Calculated properties

The point defect Pb(Al) in rhombohedral AlPd₂Ba [R3̄m, #166] (1 out of 8) was studied in DFT (r2SCAN), where its lattice constant a equals 4.438 Å, its lattice constant c equals 17.04 Å, its mean distance from the doped site to its 6 nearest neighbours equals 2.726 Å and its change in volume per atom equals 1.921 %.
Within r2SCAN+rVV10, the (010) surface plane of orthorhombic Co₂MoTi₃Si₃ [Amm2, #38] (t_film = 16.1 Å) is found to have a surface energy of 3.0 J/m2.